Calculated properties

rhombohedral NaAg2InCl6 in R3, No. 146, substitutional tin impurity at the indium site, 1 of 4 replaced / DD-RSH-CAM (remark: doubtful) / computed widest DOS gap near the Fermi level E_F 2.206 eV